{"compound": "atomic I overlayer on Ni-terminated δ-Ni2Si(100), with axes b < a < c", "system": "surface cell area 1.05 nm²", "method": "rev-vdW-DF2", "remark": "at best metastable in rev-vdW-DF2; a forced packing, past saturation", "work function Φ at 8.6 nm⁻² [eV]": 5.16, "Δq_Bader per adsorbate (mean, negative for electron gain) at 8.6 nm⁻² [e]": -0.16}
{"compound": "the fifth transition state in the aqueous cleavage of the Si-N bond of Si(NH2)3-NHSiH3 (a cluster model of silicon nitride) by HF with H3PO4", "system": "3 further explicit waters, etchant at 1 mol/L, its parts already together, associative path; at this point: H transfer", "method": "ωB97M-V/SMD//B3LYP-D4", "Si-N Wiberg bond order (bond to the leaving group)": 0.57, "IAO partial charge of the central Si [e]": 1.77, "IAO charge on the leaving N [e]": -1.07}
{"compound": "a-SiC:H (42 at.% H, Si40C44H60)", "system": "reaction Si-Si + H2O → Si-OH + H-Si of one molecule with one Si-Si bond, one representative reaction site, Si(a)–Si(b) = 2.4 Å, attacked Si(a) bonded to 1 H, 1 C, 2 Si, leaving Si(b) bonded to 3 C, 1 Si, ∠Si(a)–Si(b)–X = 89°, 111°, 119°", "method": "transition-state theory on r2SCAN+rVV10", "remark": "not checked against measurements; the glass is a bond-switching model; no tunnelling or back reaction", "log₁₀(k0/s⁻¹) at 900 °C, with the zero-point term absorbed into the prefactor k0": 11.7}
{"compound": "gaseous Zr(OMe)3", "system": "name: trimethoxozirconium", "method": "ωB97M-V without VV10//ωB97X-D3(BJ)", "total dipole moment [D]": 0.01}
{"compound": "tetragonal (P42/nmc) Hf0.5Zr0.5O2 with Gd on 6.25% of the cation sites and compensating vacancies on 1.56% of the O sites", "system": "clamped to the polar phase's (111) plane at +3% biaxial strain, in its own lowest orientation, one quasi-random Hf15Zr15Gd2O63 cell", "method": "r2SCAN+rVV10", "remark": "the tetragonal cell is distorted, and is tetragonal only on average", "effective CN of O": 3.3, "d_mean(O), bond length [Å]": 2.151}
{"compound": "N on O's site in amorphous In-Ga oxide (In:Ga = 3:1)", "system": "at an O site originally bonded to Ga at 1.85 Å, In at 2.17 Å, In at 2.31 Å, In at 2.32 Å", "method": "HISS", "remark": "a learned potential made the glass; not checked against measurements, and a related check on crystals missed; a single hole may be bound too weakly; one site in one model; includes a lasting rearrangement of the glass", "effective Hubbard correlation energy U of the defect [eV]": 0.14}
{"compound": "interstitial H in amorphous In-Zn oxide (In:Zn = 5:1)", "system": "charge +1, as a hydroxyl whose O is bonded to Zn at 2.04 Å, In at 2.20 Å, Zn at 2.25 Å, with the next O 2.66 Å from H", "method": "r2SCAN", "remark": "a learned potential made the glass; this method's wavenumbers just missed their lab check", "harmonic O–H bond-stretching wavenumber [cm^-1]": 3759, "O-H bond length [Å]": 0.965, "Bader charge of H [e]": 0.57}
{"compound": "clean m-HfO2(-111)", "system": "F atom (in F3Si; bonded to Si, and to Hf of the surface) of reacted SiF4 (split into F3Si (on Hf and O) and F (on Hf)), 0.76 nm⁻² coverage", "method": "PBEsol ΔSCF on r2SCAN+rVV10 geometries", "remark": "its lab check passed, but had no case like this; other products may be lower", "F 1s binding energy (referenced to the vacuum level of the adsorbate-free surface, calibrated to one measured line) [eV]": 692.90}
{"compound": "the fcc Ir(111) / 12.1 N atoms per nm² / fcc Ir(111) junction", "system": "listed from the bottom up, close-packed rows parallel, the two leads aligned", "method": "r2SCAN + Landauer transport", "remark": "this method missed its lab check on sharp joins of pure metals; an idealized interface", "specific resistance (resistance × area) [fΩ m²]": 1.04, "electron reflection coefficient R (mean) [%]": 66.4, "ballistic Landauer conductance per unit area [×10¹⁵ S/m²]": 0.6363}
{"compound": "PtAl2", "space_group": "Fm-3m, #225", "system": "shear displacement by [100] across the (001) plane, interplanar spacing 1.48 Å at the slip plane", "method": "r2SCAN", "magnitude of the slip vector [Å]": 5.906}
{"compound": "alpha-AlF3 (01-12), 5-fold coordinated site", "system": "reaction Al(NMe2)* + F* + Ga(NMe2)3(g) → Al(NMe2)2* + GaF(NMe2)2(g) at a top Al atom (originally bonded to 5 F), 1.92 nm² surface cell", "method": "ωB97M-V//r2SCAN+rVV10", "remark": "not checked against measurements; a state may be metastable", "energy change on ligand uptake [eV]": 0.98}
{"compound": "an isolated pair of neutral Ar and Hf atoms", "system": "lowest electronic state found, relative to the separate atoms", "method": "scalar-relativistic Hartree-Fock", "remark": "not checked against measurements", "interaction energy at a separation of 0.3 Å [eV]": 7540.3, "interaction energy at a separation of 0.35 Å [eV]": 5030.3, "interaction energy at a separation of 0.4 Å [eV]": 3477.1, "interaction energy at a separation of 0.45 Å [eV]": 2442.3, "interaction energy at a separation of 0.5 Å [eV]": 1745.1, "interaction energy at a separation of 0.6 Å [eV]": 956.0}
{"compound": "O vacancy with 2 added F atoms near the monoclinic HfO2(001)/amorphous SiO2 interface", "system": "within monoclinic HfO2, 0.2 Å away from interface no. 1", "method": "r2SCAN", "remark": "one site in one model; includes a wider rearrangement of the stack; not checked against measurements", "binding energy (positive if bound) relative to 2 separate atoms of interstitial F 4.7 Å into the amorphous SiO2 (Fermi level at the CBM of monoclinic HfO2) [eV]": 1.62}
{"compound": "gaseous MoH(SiH3)(CO)5", "method": "ωB97X-D3(BJ)", "remark": "a species has a lower, rearranged form", "permanent dipole moment [D]": 1.24}
{"compound": "4-layer stack of InSe in AbbA BccB AbbA BccB stacking", "system": "stacking order: bottom → top, anions: uppercase, doping: symmetric dual gate, carrier temperature: 300 K, geometry: fixed", "method": "LDA", "remark": "not checked against measurements", "fractional carrier population of layer 3 from the bottom at an n-type doping of 1×10¹³ cm⁻²": 0.26, "fractional carrier population of layer 4 from the bottom at an n-type doping of 1×10¹³ cm⁻²": 0.23, "fractional carrier population of layer 1 from the bottom at an n-type doping of 3×10¹³ cm⁻²": 0.25, "fractional carrier population of layer 2 from the bottom at an n-type doping of 3×10¹³ cm⁻²": 0.25, "fractional carrier population of layer 3 from the bottom at an n-type doping of 3×10¹³ cm⁻²": 0.24, "fractional carrier population of layer 4 from the bottom at an n-type doping of 3×10¹³ cm⁻²": 0.25}
{"compound": "(2×1)-reconstructed Si0.5Ge0.5(100) with each dimer atom capped by one H", "system": "(dimethylamino)trimethylsilane adsorbed, cell footprint 1.22 nm², gas pressure set to 10 Pa", "method": "transition-state theory on ωB97M-V//r2SCAN+rVV10", "remark": "not checked against measurements; one random arrangement of the alloy", "base-10 logarithm of the equilibrium fractional coverage of the intact adsorbate at 250 °C, without reactions": -8.4}
{"compound": "a-InGaZnO (In:Ga:Zn = 2:2:1)", "system": "Ga atom (bonded to 4 O; 3.04 Å from the defect) at interstitial H (charge -1; as H on metal; nearest metals Ga at 1.8 Å, In at 2.0 Å, In at 2.7 Å, In at 3.0 Å and Ga at 3.0 Å)", "method": "r2SCAN", "remark": "not checked against measurements; a learned potential made the glass; usually not the lowest form at this charge; without the cell's charged background, about 0.2 eV higher per unit of positive charge; with the core hole its sign may differ", "initial-state Ga 1s core-level binding energy shift relative to the Ga average in the defect-free film [eV]": 0.11, "initial-state contribution to the Ga 1s binding energy shift, referenced to the same atom with no defect present [eV]": 0.01}
{"compound": "unsupported (101) nanosheet comprising 6 cationic layers of t-ZrO2 (P42/nmc)", "system": "Miller indices referred to a 3.6 × 3.6 × 5.2 Å cell, clean surfaces, 2 Gd substituting for Zr and 1 O vacancy per 45 Å² cell, dopants in the central layers", "method": "one-shot HSE06 on r2SCAN+rVV10 orbitals and geometries", "remark": "not checked against measurements; the doped film is only metastable", "dopant solution energy (bixbyite Gd2O3 consumed, monoclinic ZrO2 formed) [eV per Gd]": -0.223}
{"compound": "conversion of adsorbed TiI4 and adsorbed SiCl3 into adsorbed TiI3 and adsorbed SiCl3I on Si-terminated C54-TiSi2(111)", "method": "RPBE//rev-vdW-DF2", "remark": "this method puts whole depositions too far uphill", "ΔE_rxn (species adsorbed separately) [eV]": 0.07}
{"compound": "a-Al2O3 with 7.2 F atoms/nm²", "system": "etch step *AlF2 + HCl(g) → *AlF2-Cl + H (on 1 O) (HCl splitting its H-Cl bond), starting site geometry: one Al bound to F (1.65 Å), F (1.72 Å), O (1.79 Å) and O (1.82 Å), cell area: 1.11 nm²", "method": "r2SCAN+rVV10", "remark": "one patch of a glass that a learned potential made; one site of one small amorphous model; the surface is metastable, as it has a lower form; so low a frequency is only rough", "lower bound for the imaginary wavenumber at the transition state [cm^-1]": 53}
{"compound": "AlN(0001) fully covered by NH2 and NH3 in a 3:1 ratio, one per top Al site", "system": "dicarbonyl(methylcyclopentadienyl)(nitrosyl)molybdenum adsorbed, cell footprint 1.00 nm², gas pressure set to 10 Pa", "method": "transition-state theory on optB88-vdW//r2SCAN+rVV10", "remark": "not checked against measurements; the polar slab has an unscreened field", "base-10 logarithm of the equilibrium fractional coverage of the intact adsorbate at 250 °C, without reactions": -6.7}
{"compound": "formation of the weakly bound complex CF3CO2⁺ plus free CF3CO and 2 outgoing electrons by electron impact on gas-phase (CF3CO)2O", "system": "parent molecule: trifluoroacetic anhydride", "method": "B2GP-PLYP-D3(BJ)//ωB97X-D3(BJ)", "remark": "this method's mean absolute error is over its lab check's limit", "thermochemical onset at 0 K [eV]": 11.22}
{"compound": "am-SiO2 with a surface OH concentration of 4.1 per nm²", "system": "surface O atom (bonded to Si, and to Si of the adsorbate; accepting an H bond from O; 1.1 Å below the adsorbate-free surface's top heavy atom) beside reacted SiCl2 (inserted into a surface Si-O bond), 0.69 nm⁻² coverage", "method": "HSE06 ΔSCF on r2SCAN+rVV10 geometries", "remark": "its lab check passed, but had no case like this; one small patch, and a learned potential made the glass; the surface is metastable, as it has a lower form; other products may be lower", "O 1s binding energy (referenced to the vacuum level of the adsorbate-free surface, calibrated to one measured line) [eV]": 538.32, "O 1s core-level shift with respect to the substrate line [eV]": 0.15}
{"compound": "peroxide defect formed by hole self-trapping (charge state +2) in amorphous In-Ga-Zn-O (In:Ga:Zn = 1:3:6)", "system": "within a few angstroms of a valence-band-edge oxygen atom, originally with zinc neighbors at 1.83, 1.84 and 1.89 Å, Fermi energy at the conduction band edge, with respect to the perfect film", "method": "HISS", "remark": "a learned potential made the glass; not checked against measurements, and a related check on crystals missed; one site in one model", "formation energy in charge state +2 [eV]": 5.53}
{"compound": "low-density a-InGaZnO4 (ρ = 4.75 g/cm³)", "system": "O atom (neighbours Ga at 1.88 Å (which has 4 O), Ga at 1.91 Å (4 O), In at 2.29 Å (5 O); 2.28 Å from the defect) at an O vacancy (charge +2; the missing O was bonded to 2 In and 1 Ga; nearest metals In at 1.9 Å, In at 2.5 Å, Ga at 2.7 Å, Ga at 3.4 Å and In at 3.8 Å)", "method": "r2SCAN", "remark": "not checked against measurements; a learned potential made the glass; without the cell's charged background, about 0.2 eV higher per unit of positive charge; with the core hole its sign may differ", "initial-state O 1s core-level binding energy shift relative to the O average in the defect-free film [eV]": 0.76, "initial-state contribution to the O 1s binding energy shift, referenced to the same atom with no defect present [eV]": 0.59}
{"compound": "Be-doped rock-salt MgO (8 Be replacing Mg in 16 formula units)", "system": "one SQS realization, zero-stress geometry, s.g. P1", "method": "r2SCAN+rVV10", "remark": "not checked against measurements; the rock-salt cell is probably only metastable", "fraction of O character at the top of the valence band": 0.97, "O character of the CBM": 0.53, "Be character of the CBM": 0.26, "Mg character of the CBM": 0.21}
{"compound": "gas-phase dissociation ZnEt(tBu) → Zn(tBu) + C2H5", "method": "ωB97M-V//ωB97X-D3(BJ)", "remark": "not checked against measurements", "bond dissociation energy at 0 K [eV]": 2.70}
{"compound": "one Cu atom on free-standing monolayer 1H-MoS2 with one S vacancy in the top face, under 4% biaxial tensile strain", "method": "HSE06+rVV10 on r2SCAN+rVV10 geometries", "remark": "the same calculation in r2SCAN+rVV10 missed its lab check", "−ΔE_ads at the most stable site, relative to the free atom [eV]": 3.46, "energy change from an adatom on the pristine sheet to the most stable site [eV]": -1.47}
{"compound": "amorphous oxide of In and Zn in the atomic ratio 1:2", "system": "O atom (neighbours Zn at 1.90 Å (which has 4 O), Zn at 1.91 Å (4 O), Zn at 1.93 Å (3 O); 3.62 Å from the defect) at an O vacancy holding one H (charge -1; as H on metal; the missing O was bonded to 1 In and 3 Zn; nearest metals In at 1.9 Å, Zn at 1.9 Å, Zn at 2.3 Å, Zn at 2.4 Å and Zn at 3.6 Å)", "method": "HSE06 ΔSCF on r2SCAN geometries", "remark": "not checked against measurements; a learned potential made the glass; it may ionize in a larger cell; metals trap two of the electrons, and in HSE06 such forms are almost never as stable as charge +1; without the cell's charged background, about 0.2 eV higher per unit of positive charge", "O 1s core-level binding energy shift relative to the O average in the defect-free film [eV]": -1.13}
{"compound": "gaseous AlMe2I", "system": "name: iododimethylaluminium", "method": "ωB97M-V//ωB97X-D3(BJ)", "Al 3p weight in the excess-electron MO of the relaxed anion [%]": 46, "Al 3s weight in the excess-electron MO of the relaxed anion [%]": 22, "I 5p weight in the excess-electron MO of the relaxed anion [%]": 7, "C 2p weight in the excess-electron MO of the relaxed anion [%]": 6, "H 1s weight in the excess-electron MO of the relaxed anion [%]": 5, "residual weight of the relaxed anion's extra-electron orbital after projecting out the occupied free-atom shells [%]": 11}
{"compound": "clean Rh(111) surface", "system": "surface Rh atom (bonded to H and 9 Rh; level with the adsorbate-free surface's top heavy atom; one of 4 alike) beside reacted PH3 (split into HP (on Rh) and 2 × H (on Rh)), 1.01 nm⁻² coverage", "method": "r2SCAN+rVV10", "remark": "other products may be lower", "Rh-H bond distance [Å]": 1.87, "shortest Rh–Rh bond length [Å]": 2.62, "longest Rh–Rh bond [Å]": 2.75}
{"compound": "4H-SiC(000-1) with bilayer-height steps and H termination away from the reaction site", "system": "reaction SiCl4(g) → SiCl3* + Cl* (dissociative adsorption; SiCl3 goes to the C atom and Cl to the Si atom) at an atom of a step's edge and the lower terrace's nearest (bare Si and bare C), 2.62 nm² surface cell", "method": "transition-state theory on RPBE//r2SCAN+rVV10", "remark": "r2SCAN+rVV10 missed its lab check on barriers", "log10 of the reaction rate per free site in s⁻¹ from the gas at 1 Torr and 1100 °C": -3.1, "log10 of the reaction rate per free site in s⁻¹ from the gas at 1 Torr and 1350 °C": -2.3, "log10 of the reaction rate per free site in s⁻¹ from the gas at 1 Torr and 1600 °C": -1.8}